LDA gives MoAlB MAB phase (#63) an electronic density of states near the Fermi level (within about 0.2 eV) of 0.233 states/eV per atom.
GGA-PBEsol predicts that monoclinic BAl2N3 (#9) (-2% (100) biaxial strain) (remark: without LO-TO splitting) has an ω_max(Γ) of 893 cm⁻¹.
HSE gives hexagonal tungsten molybdenum telluride WMoTe4 (#187) a calculated band-gap energy of 1.3 eV.
SCAN predicts that trigonal intermetallic PtPd2 (#164) (+2% (0001) biaxial strain) has a volume of 15 Å3/atom.
r²SCAN gives TiNb2Ni2Ru (I4/mmm) a volume of 14 Å3/atom.
HSE gives orthorhombic vanadium tungsten nitride VW3N4 (#38) a calculated band-gap energy of 0.0 eV.
HSE gives tetragonal lanthanum europium iron carbide LaEu3Fe4C4 (#107) (remark: doubtful: the cell isn't fully relaxed) a calculated band-gap energy of 0.0 eV.
r²SCAN gives rhombohedral Pd3TeSe5 (#146) an E_form of -0.3 eV per atom.
QSGW predicts that trigonal scandium indium nitride ScIn2N3 (#164) (-1.5% biaxial strain parallel to (0001), zero out-of-plane strain) has a calculated direct band gap of 2.599 eV.
PET-MAD-S 1.6+D3(BJ) (machine-learned potential) gives triclinic Na2PtI4Br2 (#2) a GH of 6.48 GPa, an aggregate Young's modulus Y (VRH) of 17.18 GPa, a Γ-point frequency of the computational cell's topmost phonon branch of 209.8 cm⁻¹, a mixing energy relative to Na2PtI6 and Na2PtBr6 in the R-3 structure of 8.977 meV per atom and a Hill-averaged Poisson ratio of 0.327.
r²SCAN predicts that tetragonal intermetallic Rh2PdZn3 (#123) (pressurized to 8 GPa) has an electronic density of states near the Fermi level (within about 0.2 eV) of 0.346 states/eV per atom.
LDA gives Ti2Pt2GeC (R3m) a volume of 15 Å3/atom.
GGA-PBEsol gives cubic intermetallic VW3 (#225) an electronic density of states near the Fermi level (within about 0.2 eV) of 0.416 states/eV per atom, an average band velocity magnitude at EF of 7.118 10⁵ m/s, an orientationally averaged unscreened plasma frequency of 7.135 eV and a (ρλ)_avg over directions of 8.530 10⁻¹⁶ Ω m².
HSE gives tetragonal mercury zinc selenide Hg3Zn4Se7 (#119) (fixed Hg3Zn4S7 cell) a calculated direct band gap of 1.478 eV.
GGA-PBEsol gives Ti2ZnN (P63/mmc) (+2% biaxial strain in the (0001) plane) a minimum optical phonon frequency ω_min at the Γ point (imaginary modes negative) of 83.67 cm⁻¹.
HSE gives rhombohedral LaLiSTe (#166) a calculated direct band gap of 3.307 eV.
optB88-vdW predicts that KLiSnS2 (C2/m) (at 4 GPa) has a calculated band-gap energy of 1.8 eV.
HSE gives cubic barium tin niobium oxide Ba2SnNbO6 (#225) (fixed Ba2SnBiO6 cell) a calculated band-gap energy of 0.0 eV.
GGA-PBEsol gives InGa4Al2As7 (R3m) a minimum optical phonon frequency ω_min at the Γ point (imaginary modes negative) of 31.68 cm⁻¹, an isotropic average of the lattice thermal conductivity tensor at 300 K of 17.23 W m⁻¹ K⁻¹ and a κl,avg (300 K, no isotope scattering) of 17.39 W m⁻¹ K⁻¹.
GGA-PBEsol gives orthorhombic tantalum tungsten molybdenum nitride TaWMo2N4 (#25) an electronic density of states near the Fermi level (within about 0.2 eV) of 0.469 states/eV per atom, a GH of 202.7 GPa, an aggregate Young's modulus Y (VRH) of 515.7 GPa, a Hill-averaged Poisson ratio of 0.272, a longitudinal wave velocity of the polycrystalline aggregate of 7.180 km/s and an isotropic aggregate VS of 4.017 km/s.
GGA-PBEsol predicts that tetragonal silver manganese gallium telluride AgMn2GaTe4 (#121) (remark: not the ground state; without LO-TO splitting) has an ω_max(Γ) of 198 cm⁻¹.
GGA-PBEsol predicts that tetragonal intermetallic WCuAl (#129) has an electronic density of states near the Fermi level (within about 0.4 eV) of 0.426 states/eV per atom and a Γ-point frequency of the computational cell's topmost phonon branch of 308.9 cm⁻¹.
GGA-PBEsol predicts that rhombohedral CdAlSbSe (#160) (-3.6% (0001) biaxial strain) has a volume of 27 Å3/atom.
GGA-PBEsol predicts that Au2Pt (Immm) (on the lattice of Rh2Pt) has a calculated band-gap energy of 0.0 eV.
r²SCAN+D3(BJ) predicts that trigonal ReMoS3Te (#156) (pressurized to 6 GPa) (remark: without LO-TO splitting) has an ω_max(Γ) of 473 cm⁻¹.
PET-OMat-S (machine-learned potential) predicts that trigonal tantalum hafnium vanadium carbide TaHf4VC3 (#156) has a minimum optical phonon frequency ω_min at the Γ point (imaginary modes negative) of 35.00 cm⁻¹.
r²SCAN predicts that KBr2 (C2/m) has a minimum optical phonon frequency ω_min at the Γ point (imaginary modes negative) of 30.54 cm⁻¹.
LDA predicts that orthorhombic germanium(II) oxide (#31) has a volume of 15 Å3/atom.
PET-OMat-S (machine-learned potential) predicts that cubic manganese hexafluorozirconate (+1% (001) biaxial strain) has a minimum optical phonon frequency ω_min at the Γ point (imaginary modes negative) of 40.23 cm⁻¹.
SOGGA gives monoclinic Ga5P2As3 (#5) a me* of 0.07 m0.
HSE predicts that orthorhombic Ge3SiO8 (#47) has a calculated direct band gap of 4.378 eV.
r²SCAN gives monoclinic GeHfO3 (#11) (remark: without LO-TO splitting) an ω_max(Γ) of 692 cm⁻¹.